Calculated properties

Calculations on Ir2MgPa2 [No. 127] with r2SCAN yield a mean Bader charge (Pa) of 1.44 e, a mean Bader charge (Mg) of 1.23 e and a mean Bader charge (Ir) of -2.06 e.

Calculations on ZnNaCsTe2 [No. 15] with r2SCAN+rVV10 yield a calculated band gap of 2.41 eV.

With r2SCAN, we obtain for ordered Ba0.8Sr0.2Mg [No. 123] an absorption of a small sphere in water (400 to 700 nm) of 29 μm²/μm³ and an absorption of a small sphere in water (700 to 1350 nm) of 11 μm²/μm³.

Calculations on Rh2PdAl3 [P4/mmm] with r2SCAN yield a states at the Fermi level per eV per atom of its element (Rh 4d) of 0.36, a states at the Fermi level per eV per atom of its element (Pd 4d) of 0.25 and a states at the Fermi level per eV per atom of its element (Al 3p) of 0.21.

With r2SCAN, we obtain for Pd2AgTe3 [No. 164] a width of hyperbolic range of 0.00 eV and a mean interband ε2 from 800 to 2500 nm of 33.

Calculations on Rb2Li4Gd4S9 [C2/m] with r2SCAN yield an electrons per atom (filled shells, Rb 4p) of 6.0, a band centre from the valence band top (filled shells, Rb 4p) of -9.82 eV, an electrons per atom (filled shells, Gd 5d) of 1.8, an electrons per atom (filled shells, Gd 4f) of 7.1, a band centre from the valence band top (filled shells, Gd 4f) of -3.88 eV and an electrons per atom (filled shells, S 3p) of 5.0.

Calculations on Co2Y3 [No. 65] with r2SCAN yield a states at the Fermi level of 0.46 per eV per atom.

Calculations on C2H4N2O4 [No. 2] with r2SCAN+rVV10 yield an electron mass (at 6° from b) of 5.9 m_e and an electron mass (at 5° from the normal to the ab plane) of 44 m_e.